Zr₂NiAl₄Si₂ (space group I4/mmm) was studied in DFT-PBE, where its heat of formation equals -0.54 eV per atom.
Within DFT-r2SCAN, NaBa2ZrN3 (space group P4/nmm) (no spin) is found to have a density of 5.40 g/cm³ and an E_coh of 4.52 eV per atom.
Ca₅IrZn₄ (space group P1̄) was studied in DFT-r2SCAN, where its density equals 4.28 g/cm³, its formation energy with respect to competing phases equals 9 meV per atom, its E_coh equals 2.65 eV per atom and its electronic density of states at the Fermi level N(E_F) equals 0.64 per eV per atom.
Rb₃AlF₆ (space group Fm3̄m) was studied in DFT-r2SCAN, where its density equals 3.79 g/cm³, its formation energy with respect to competing phases equals 5 meV per atom and its E_coh equals 4.52 eV per atom.
Cs₂ThO₃ (space group C2/m) was studied in DD-r2SCANH with spin-orbit coupling, where its theoretical E_gap equals 4.87 eV.
Within DFT-r2SCAN, K₃SiF₇ (space group P4/mbm) is found to have a heat of formation of -3.33 eV per atom.
ThNTe (space group P4/nmm) was studied in r2SCAN+rVV10, where its density equals 9.26 g/cm³, its formation energy with respect to competing phases equals 165 meV per atom, its E_coh equals 6.15 eV per atom and its electronic density of states at the Fermi level N(E_F) equals 0.49 per eV per atom.
CsAuS₃ (space group C2/m) was studied in DFT-HSE06, where its theoretical E_gap equals 2.17 eV.
Within DFT-r2SCAN, LiCuCr₂S₄ (space group Imma) is found to have a cell volume per atom of 15.8 Å^3/atom.
Rb₂OsTaO₆ (space group P6₃mc) was studied in DFT-r2SCAN, where its maximum on-site magnetic moment equals 1.25 Bohr magnetons, its magnetization equals 0.00 T and its FM stabilisation energy against the most favourable competing order equals -64.2 meV per magnetic atom.
CsV₂P₅O₁₆ (space group Pc) was studied in r2SCAN+U, where its cell volume per atom equals 14.2 Å^3/atom.
Cs4Fe2O5 (space group C2) was studied in r2SCAN+rVV10, where its heat of formation equals -1.67 eV per atom.